Computed values

We ran DFT-LDA on the (110) surface of Al2PSb [Pmc21] (10.6 Å film) and found that its E_vac − E_CBM is 4.1 eV.

When the (100) surface of orthorhombic ZnBaOS [Pca21] (6.2 Å film) is calculated with HSE06 hybrid DFT, the average nearest-neighbor distance ⟨dNN⟩ is 2.146 Å, the slab thickness between the outermost nuclei is 3.987 Å and the shortest interatomic distance is 1.881 Å.

When orthorhombic MoNbW4Ge4Si8 [Amm2] is calculated with r2SCAN meta-GGA, the enthalpy of formation is -0.2 eV atom⁻¹.

We ran r2SCAN meta-GGA on a neutral N vacancy (site 1 of 2) in Ti4N3 [I4/mmm] (35-atom cell) and found that its electronic DOS in a window of about ±0.4 eV centered on the Fermi energy is 0.585 states/eV per atom.

When monoclinic ZrSc5P6 [C2/m] is calculated with r2SCAN meta-GGA, the lattice parameter along the a axis is 6.501 Å, the unit cell dimension b is 11.26 Å and the c lattice constant is 6.501 Å.

We ran r2SCAN+D3(BJ) on vanadium at the titanium position in tetragonal Pt2WTiSi4 [P4/mmm] (1 in 4) and found that its electronic DOS in a window of about ±0.4 eV centered on the Fermi energy is 0.446 states/eV per atom, its DOS spin polarization near EF is 3.61 %, its net spin magnetic moment per cell is 1.997 Bohr magnetons and its largest atomic spin magnetic moment is 1.448 Bohr magnetons.

When the (100) surface of tetragonal NbTe4 [P4/mcc] (19.5 Å film) is calculated with HISS+SOC, the theoretical energy band gap is 0.0 eV. When bulk NbTe4 (P4/mcc) is measured, the band gap is 0 eV (metallic, no gap).

We ran r2SCAN+rVV10 on beryllium at the silicon position (Be_{Si}) in η-Fe5Si3 (1 in 12) and found that its electronic DOS in a window of about ±0.4 eV centered on the Fermi energy is 0.664 states/eV per atom, its DOS spin polarization near EF is -59.78 %, its net spin magnetic moment per cell is 39.08 Bohr magnetons and its largest atomic spin magnetic moment is 2.774 Bohr magnetons.

We ran HSE06 hybrid DFT on the (010) surface of orthorhombic ZnZr2Si [Amm2] (9.5 Å film) (remark: doubtful: it includes the strain energy of another functional's geometry) and found that its γ_surf is 2.2 J/m^2.

We ran r2SCAN+SOC on the (100) surface of monoclinic PtTa5 [C2/m] (4.8 Å film) (remark: doubtful) and found that its electronic DOS in a window of about ±0.2 eV centered on the Fermi energy is 1.121 states/eV per atom.

We ran DFT (PBEsol) on a (100) surface slab of CuRbF3 (about 12 Å thick) and found that its work function φ is 6.0 eV.

We ran BEEF-vdW on a neutral sulfur vacancy defect (Vac_{S}) (site 2 of 2) in trigonal Pt5S4Se6 [P-3m1] (45-atom cell) and found that its theoretical energy gap between occupied and unoccupied states is 0.000 eV.

We ran mBEEF on orthorhombic AlAg4Au [Cmmm] and found that its theoretical energy band gap is 0.0 eV.

When the (100) surface of orthorhombic WTa5 [Cmmm] (13.8 Å film) is calculated with vdW-DF, the electronic DOS in a window of about ±0.2 eV centered on the Fermi energy is 1.226 states/eV per atom.

When vanadium at the cobalt position in hexagonal Co3Si [P63/mmc] (1 in 18) is calculated with HSE06 hybrid DFT (remark: doubtful: it includes the strain energy of another functional's geometry), the substitution energy E_sub is -1.4 eV.

We ran PET-OMAD-S (machine-learned potential) on Sr3Tl6AsP5 [Cm] and found that its enthalpy of formation is -0.4 eV atom⁻¹.

We ran r2SCAN meta-GGA on a neutral barium vacancy defect (Vac_{Ba}) (site 2 of 2) in monoclinic Ba3SSe2 [C2/c] (36-atom cell) and found that its mean outward displacement of first-shell atoms from the defect site is 0.172 Å and its maximum host-atom displacement is 0.280 Å.

We ran HSEsol on a neutral cobalt-on-gallium antisite (Co_{Ga}) (9-fold site) in hexagonal Ga4Co2Zr3 [P-6] (27-atom cell) and found that its electronic DOS in a window of about ±0.4 eV centered on the Fermi energy is 0.502 states/eV per atom.

We ran r2SCAN meta-GGA on titanium at the tantalum position (Ti_{Ta}) in orthorhombic VNb2TaN4 [Pmm2] (1 in 4) and found that its substitution energy E_sub is -0.5 eV.

We ran DFT (PBEsol) on a (110) film of PdCu4Zn5 (about 8 Å thick, with Al for the outermost Zn) and found that its work function φ is 4.8 eV.

When HfPtGa6 [R-3m] is calculated with DFT (PBEsol), the electronic DOS in a window of about ±0.4 eV centered on the Fermi energy is 0.314 states/eV per atom.

When tetragonal Am2AsP [P4/mmm] is calculated with DFT (PBEsol), the electronic DOS in a window of about ±0.4 eV centered on the Fermi energy is 2.165 states/eV per atom, the DOS spin polarization near EF is 95.13 %, the G_VRH is 47.95 GPa, the Hill-averaged Young's modulus is 119.6 GPa, the largest atomic spin magnetic moment is 5.801 Bohr magnetons and the mixing enthalpy with respect to Fm-3m AmP and Fm-3m AmAs is 13.08 meV atom⁻¹.

We ran r2SCAN meta-GGA on a neutral zirconium vacancy defect (Vac_{Zr}) (15-fold site) in monoclinic SnNiZr10Sb4 [C2] (32-atom cell) and found that its electronic DOS in a window of about ±0.4 eV centered on the Fermi energy is 0.839 states/eV per atom.

When orthorhombic Cd3Mg2Se2Te3 [Imm2] is calculated with HSE06 hybrid DFT, the average volume per atom is 32 A^3/atom.

We ran MACE-MPA-0 (machine-learned potential) on monoclinic PbLi2Rb2O4 [C2/m] and found that its enthalpy of formation is -1.5 eV atom⁻¹.

We ran r2SCAN+rVV10 on the (010) surface of orthorhombic HfZn2O4 [Pbam] (4.8 Å film) (remark: doubtful: it includes the strain energy of another functional's geometry) and found that its γ_surf is 0.7 J/m^2.

When lead at the gallium position (Pb_{Ga}) in orthorhombic GaZn2NO2 [Cmc21] (1 in 6) is calculated with r2SCAN meta-GGA, the lattice parameter along the a axis is 9.757 Å, the unit cell dimension b is 5.622 Å, the c lattice constant is 5.285 Å, the average nearest-neighbor distance at the 4-coordinate dopant site is 2.217 Å and the volume change per atom is 3.238 %.

We ran TM on a neutral Te vacancy (site 5 of 6) in MgCd2Te3 [Cm] (36-atom cell, from the pure elements) (remark: doubtful: it includes the strain energy of another functional's geometry) and found that its defect formation enthalpy ΔHf is 2.9 eV.

When the (0001) surface of D019 AlNi3 (8.1 Å film) is calculated with DFT-LDA, the net magnetization is 0.2 μ_B/atom.

We ran DFT-LDA on tellurium at the cadmium position (Te_{Cd}) in wurtzite CdS [P63mc] (1 in 24) and found that its theoretical energy gap between occupied and unoccupied states is 0.114 eV.

When AlCr2B2 MAB phase is calculated with DFT (PBEsol), the enthalpy of formation is -0.5 eV atom⁻¹.

When a neutral copper vacancy defect (Vac_{Cu}) (next to 6 Al and 3 Y) in hexagonal AlCuY [P-62m] (27-atom cell) is calculated with MGGAC, the electronic DOS in a window of about ±0.4 eV centered on the Fermi energy is 0.500 states/eV per atom.